Computed values

r2SCAN gives CaGe(PO4)2 (C2/c) a bulk modulus B of 92 GPa.
r2SCAN, against HSE06's band edges predicts that H_i in α-BeO has a donor ionization energy of 4.25 eV, a deepest defect energy level (above the VBM or below the CBM, whichever is closer) of 4.25 eV, an acceptor transition level relative to the valence band maximum of 5.33 eV and an E_f(H_i⁺, EF = E_VBM) of -0.80 eV.